ScTi2InC (P2/m, monoclinic) / PBEsol / electronic density of states near the Fermi level (within about 0.4 eV): 0.666 states/eV per atom
Nb2AlC MAX phase (P6_3/mmc, hexagonal), Mg_Al, doped with 25% magnesium / HSE06 / electronic density of states near the Fermi level (within about 0.4 eV): 0.339 states/eV per atom
Ti4InN2S (P-6m2, hexagonal), Tl_In, 1/4 substitution / r2SCAN / electronic density of states near the Fermi level (within about 0.4 eV): 0.489 states/eV per atom
Y3NbFe8 (Cm, monoclinic) / PBEsol / electronic density of states near the Fermi level (within about 0.4 eV): 0.916 states/eV per atom / spin polarization ratio near the Fermi energy: -10.91 % / largest atomic spin magnetic moment: 1.866 μ_B
Ca3Ru4Ga4 (I-43m, cubic), Ca_Ru^{×}, 33-site supercell / MS-PBEl / electronic density of states near the Fermi level (within about 0.4 eV): 0.606 states/eV per atom
MoAgCl6 (R-3), Nb substituting for Mo, 1 in 4 / LDA / electronic density of states near the Fermi level (within about 0.4 eV): 0.455 states/eV per atom / spin polarization ratio near the Fermi energy: 50.17 % / total magnetization of the cell: 2.982 μ_B / largest atomic spin magnetic moment: 0.790 μ_B
Y3Sc2Sb3 (P63/mcm) / HSE03 / electronic density of states near the Fermi level (within about 0.4 eV): 0.679 states/eV per atom / Hill shear modulus: 43.64 GPa / Hill-averaged Young's modulus: 109.3 GPa / C11: 140.5 GPa / C12: 64.35 GPa / C13: 27.36 GPa
Mo2Ir3B5 (Imm2, orthorhombic), V_Ir^{×} (4-fold site), 50-site supercell / PBEsol / electronic density of states near the Fermi level (within about 0.4 eV): 0.360 states/eV per atom